{"formula": "MgMoN2", "sg": "P63/mmc", "xc": "the RPA on a reaction (on r²SCAN's orbitals)", "energy given off on taking up O2 by the RPA [eV per molecule]": 6.58}
{"formula": "Ir1 S1 Sb1", "sg": "Pca21, orthorhombic", "xc": "the RPA on a reaction (on r²SCAN's orbitals)", "energy given off on taking up O2 by the RPA [eV per molecule]": 3.52}
{"formula": "CaAg2Te2", "sg": "P-3m1", "xc": "the RPA on a reaction (on r²SCAN's orbitals)", "energy given off on taking up O2 by the RPA [eV per molecule]": 5.52}
{"formula": "monoclinic NaSbS2", "sg": "C2/c", "xc": "the RPA on a reaction (on r²SCAN's orbitals)", "energy given off on taking up O2 by the RPA [eV per molecule]": 4.43}
{"formula": "Cd1 K4 P2", "sg": "R-3m, rhombohedral", "xc": "the RPA on a reaction (on r²SCAN's orbitals, with some energies from r²SCAN)", "remark": "with the correction of another form of a product", "energy given off on taking up O2 by the RPA [eV per molecule]": 8.77}
{"formula": "RbInTe2", "sg": "I4/mcm", "xc": "the RPA on a reaction (on r²SCAN's orbitals, with some energies from r²SCAN+rVV10)", "remark": "with the correction of another form of a product", "energy given off on taking up O2 by the RPA [eV per molecule]": 4.45}
{"formula": "Mg1 N2 Zr1", "sg": "I41/amd, tetragonal", "xc": "the RPA on a reaction (on r²SCAN's orbitals)", "energy given off on taking up O2 by the RPA [eV per molecule]": 7.81}